Simulation summary

compound	space group	functional	result
K4Mg3VF12	Im-3m, No. 229	r2SCAN+U	separation of the two highest valence bands in the VBM spin channel 0.00 eV
BaY2Mg9	R-3m	r2SCAN	local magnetic moment on Y 0.12 μB
BaRhSn	P4/nmm, No. 129	r2SCAN	number of electrons in occupied 5p states per Sn atom 3.2; band center ε_5p − EF of occupied Sn states -2.62 eV
Cs2LiCuF6	P-3m1, No. 164	r2SCAN	electric field gradient (EFG) Vzz at cesium nuclei 4.79 ×10²¹ V/m²; EFG asymmetry parameter η at the Cs site 0.00; modulus of the cesium nuclear quadrupole coupling e²Qq/h 0.398 MHz; max. NQR freq. (Cs) 0.085 MHz; electric field gradient (EFG) Vzz at lithium nuclei 0.095 ×10²¹ V/m²; EFG asymmetry parameter η at the Li site 0.00